rhombohedral lanthanum yttrium aluminum oxide LaYAl2O6 (space group No. 155) by HSE06 => theoretical smallest direct gap 6.365 eV
Al2InGa3As6 (space group P31m) by PBEsol => theoretical smallest direct gap 0.409 eV